Simulation summary

r2SCAN on r2SCAN+rVV10 geometries gives an isolated slab with 4 metal-atom layers built from bulk ferroelectric Pca21 Hf0.5Zr0.5O2 in the (001) orientation (polar axis c, Hf and Zr in alternate planes, with 2 × (O replaced by 2 F) on each face per 26 Å² cell, faces named by its polarization as cut) (remark: not checked against measurements) an energy of the parent bulk crystal relative to the bulk monoclinic (P21/c) phase of 55.3 meV per cation. PBEsol on r2SCAN+rVV10 geometries gives an isolated slab with 8 metal-atom layers built from bulk ferroelectric Pca21 HfO2 in the (011) orientation (polar axis c, with 1 × (O replaced by NH) on each face per 37 Å² cell) (remark: not checked against measurements) an energy of the parent bulk crystal relative to the bulk monoclinic (P21/c) phase of 60.0 meV per cation. r2SCAN+rVV10 gives a substrate-free ZrO2 film 8 cation layers thick, cut parallel to the (100) plane of the tetragonal P42/nmc crystal (indexed on a 3.6 × 3.6 × 5.2 Å cell, with 3 HF taken up on each face per 37 Å² cell) (remark: not checked against measurements) an energy of the parent bulk crystal relative to the bulk monoclinic (P21/c) phase of 60.9 meV per cation.